Simulation summary

[DFT-HSE06] AsGa, diffusion of the Te_As-V_As complex, path: the lowest for long-range travel, charge -2 (remark: a rival form or path lies close; the same calculation in r2SCAN missed its lab check): migration volume (positive if pressure raises the barrier) = -9.9 Å³, slope of the migration barrier with tensile biaxial strain in the (001) plane (minimum over orientations) = -46 meV/%, slope of the migration barrier with tensile biaxial strain in the (001) plane (maximum over orientations) = 138 meV/%, slope of the migration barrier with tensile strain under uniaxial stress along [110] (minimum over orientations) = -103 meV/%, slope of the migration barrier with tensile strain under uniaxial stress along [110] (maximum over orientations) = 156 meV/%
[r2SCAN with semicore states] amorphous mixed oxide of indium, gallium and zinc in the atomic proportions 10:1:1, O atom (bonded to 3 In at 2.07 to 2.19 Å), pristine structure from quench run 5 (remark: such values missed their lab check; a learned potential made the glass): quadrupole coupling C_Q of ¹⁷O = 5.12 MHz
[DFT-HSE06] monoclinic (P21/c) ZrO2 with Ho on 18.8% of the cation sites and compensating vacancies on 4.69% of the O sites, stress-free, one quasi-random Zr26Ho6O61 cell (remark: not checked against measurements): shortest edge of the pseudocubic cell = 5.217 Å, middle edge of the pseudocubic cell = 5.229 Å, longest edge of the pseudocubic cell = 5.356 Å
[DD-PBE0 on HSE06 geometries] cubic O3Y2, H-Si pair (H_i–Si_Y), charge +1, spin 1/2, on the Y site with 6 O at a mean 2.28 Å, about C1 symmetry, nucleus: Y with 6 O at 2.22 to 2.34 Å, 3.57 Å from the atom with the most spin (remark: this charge is never the stable one): net spin on the atom (in its Voronoi cell) = 0.007 electrons
[DFT-r2SCAN] O vacancy near the interface of HfO2/SiO2 on Si(001), 0.8 Å into the amorphous SiO2 from interface 3, the second interface of SiO2 with HfO2, at a site bonded to 2 Hf + 1 Si, Fermi level at the VBM of Si, against O2 molecules (remark: one site in one model; not converged with the cell's size; not checked against measurements): formation energy (charge +2) = 6.32 eV
[r2SCAN+rVV10] bilayer of GaSe-type Ga2SSe (S-Ga-Ga-Se from the bottom) on PtSe2 with its upper layer shifted 1/6 of the cell's long diagonal from AbC CbbC stacking, notation read upward, anions as capital letters, coherently strained to a shared lattice, AbC-AccA at 1/3 (remark: not checked against measurements): energy relative to AbC AccA stacking = 48.18 meV per unit cell, interlayer spacing between the facing atomic planes = 3.563 Å, electrostatic potential step (vacuum above minus below) = 301.9 mV
[rev-vdW-DF2] TiCp2 adsorbed on Si-terminated C49-TiSi2(021) (axes a < c < b) (remark: the surface itself rearranges): net Bader charge on the adsorbate = 0.48 e, work function change on adsorption (one adsorbate per 1.9 nm²) = -0.84 eV, highest harmonic wavenumber of the adsorbate = 3161 cm-1
[DD-PBE0] interstitially incorporated O2 molecule in amorphous gallium-zinc oxide (Ga:Zn molar ratio of 1:2), mean of void-adjacent sites (remark: a learned potential made the glass; not checked against measurements; it may sooner change its charge at most sites; a lower hop is often missed; one hop doesn't show how mobile it is; the sites that gave a value needn't be typical): lowest single-hop barrier (charge 0, O2 moves to another place) = 1.54 eV